With kinetic Monte Carlo on the mean of r2SCAN and BEEF-vdW, we obtain for oxygen on a monolayer of Rh on Ir(111), after 30 L of O2 at 200 K an oxygen coverage of 0.48 ML.